Simulation summary

At the CCSD(T)//ωB97X-D3(BJ) level, the gas-phase ion-pair formation e⁻ + BHMeCl → BHCl⁺ + CH3⁻ + e⁻ (remark: not checked against measurements) shows a thermochemical onset at 0 K of 11.95 eV. According to B2GP-PLYP-D3(BJ)//ωB97X-D3(BJ), the NBr⁺ + Br + 2e⁻ channel in electron ionization of gaseous NBr2 (remark: not checked against measurements; spin-contaminated) has a thermochemical onset at 0 K of 12.12 eV. At the ωB97M-V//ωB97X-D3(BJ) level, the reaction CF3CH=CF2(g) + e⁻ → CF2CHCF2(g) + F⁻(g) (parent molecule: 1,1,3,3,3-pentafluoropropene) (remark: not checked against measurements) shows a thermochemical onset at 0 K of 1.69 eV. According to r2SCAN-D4//ωB97X-D3(BJ), the gas-phase dissociative electron attachment e⁻ + Ti(O)H2 → Ti(O)H + H⁻ (remark: not checked against measurements) has a thermochemical onset at 0 K of 2.07 eV. At the PBE0-D3(BJ)//ωB97X-D3(BJ) level, the gas-phase dissociative electron attachment e⁻ + AlMe(iPr) → Al(iPr) + CH3⁻ (remark: not checked against measurements) shows a thermochemical onset at 0 K of 2.07 eV. According to ωB97M-V//ωB97X-D3(BJ), the gas-phase dissociative electron attachment e⁻ + InFI2 → InI2⁻ + F (remark: not checked against measurements) has a thermochemical onset at 0 K of 1.18 eV. According to ωB97M-V//ωB97X-D3(BJ), the Co(SiCl3)⁻ + CO⁺ ion-pair channel of gas-phase Co(SiCl3)(CO) under electron impact (remark: not checked against measurements; a ground state's spin is unsure) has a thermochemical onset at 0 K of 13.97 eV. At the r2SCAN-D4//ωB97X-D3(BJ) level, the gas-phase ion-pair formation e⁻ + CoCp(CO)(PH3) → CoCp(PH3)⁻ + CO⁺ + e⁻ (remark: not checked against measurements; the double hybrid and the other functionals disagree) shows a thermochemical onset at 0 K of 15.46 eV. At the ωB97M-V//ωB97X-D3(BJ) level, the gas-phase dissociative electron attachment e⁻ + SiMe3(NEt2) → SiMe3 + NEt2⁻ (remark: not checked against measurements) shows a thermochemical onset at 0 K of 3.45 eV. At the ωB97M-V//ωB97X-D3(BJ) level, the gas-phase dissociative ionization e⁻ + Zr(NMe2)2(OH)2 → Zr(NMe2)(OH)2⁺ + NMe2 + 2 e⁻ (remark: not checked against measurements) shows a thermochemical onset at 0 K of 9.51 eV. According to ωB97M-V//ωB97X-D3(BJ), Cl⁻ formation from gaseous NbF2Cl3 by electron-induced ion-pair dissociation, leaving NbF2Cl2⁺ (remark: not checked against measurements) has a thermochemical onset at 0 K of 7.68 eV. According to r2SCAN-D4//ωB97X-D3(BJ), the gas-phase dissociative ionization e⁻ + SnMe3Br → SnMe3⁺ + Br + 2 e⁻ (remark: not checked against measurements) has a thermochemical onset at 0 K of 10.09 eV.